Calculated properties

monoclinic Sc2O3, Sc-site Pt (Pt_Sc) (site 3 of 3), 1 in every 12 substituted
functional: GGA-PBEsol
remark: doubtful
calculated widest gap near the Fermi level: 0.957 eV
expt.: undoped Sc2O3 (bixbyite, Ia-3): band gap 6.3 eV

ZrTi6Sn4 (C2/m), Sn-site Al (Al_Sn) (12-fold site), 1 in every 12 substituted
functional: GGA-PBEsol
substitution energy: 0.72 eV

Pd2NiAu (P4/mmm), (110)-oriented surface, film thickness 3.9 Å
functional: EAM (force field)
surface energy: 1.49 J/m2

Y3NiSn5 (P31m), Sn-site In (In_Sn) (9-fold site), 1 in every 15 substituted
functional: HSE
density of states within about 0.4 eV of the Fermi level: 0.459 states/eV per atom

MnCo4Al3 (R-3m)
functional: r²SCAN
density of states within about 0.4 eV of the Fermi level: 0.467 states/eV per atom
spin polarisation near the Fermi level: 38.15 %
largest spin moment on one atom: 3.292 μB

Ta2RuN3 (P-62m), (10-10) surface, 8.9 Å film
functional: HSE
density of states within about 0.2 eV of the Fermi level: 0.304 states/eV per atom

ZrPdSi (Pnma), Zr-site vanadium, 1 in every 8 substituted
functional: HSE
substitution energy: 1.59 eV

Ta2MoMn (P4/mmm), (110)-oriented surface, film thickness 6.6 Å
functional: GGA-PBEsol
density of states within about 0.2 eV of the Fermi level: 1.074 states/eV per atom
largest spin moment on one atom: 1.198 μB

PdCrO4 (Cmmm), (100)-oriented surface, film thickness 9.4 Å
functional: AM05
magnetic moment: 0.19 μB/atom

ZrNiGe (Pnma), (010)-oriented surface, film thickness 5.8 Å
functional: HSE
work function: 4.32 eV

AuF2 (Cmce)
functional: rVV10
density of states within about 0.4 eV of the Fermi level: 0.452 states/eV per atom

Ra4Mg4SbP3H4 (P3m1)
functional: PET-MAD-S 1.6 (machine-learned potential)
elastic Debye temperature: 215.3 K